First-principles data

## WF6 adsorbed on hydroxylated α-Al2O3(1-102), with 4.1 terminal OH and 4.1 bridging OH per nm², coverage 0.82 per nm², intact
r2SCAN+rVV10 results
remark: a bond of the surface opens
shortest adsorbate–surface F–Al distance: 1.85 Å
shortest adsorbate–surface W–O distance: 1.85 Å
largest change in tungsten-fluorine bond length on adsorption: 0.274 Å